We ran ωB97M-V/SMD//B3LYP-D4 on the first intermediate in the aqueous cleavage of the Ga-P bond of Ga(OH)2(H2O)-PH2 (a cluster model of GaP) by H3PO4 (1 further explicit water, etchant at 1 mol/L, a path on which the metal first binds the new group; at this point: with the bond whole and a new group other than water on the metal) and found that its Ga(central)–P(leaving) Wiberg index is 1, its IAO-derived charge of the gallium center is 1.11 e and its charge of the departing P atom in the intrinsic atomic orbital basis is -0.17 e.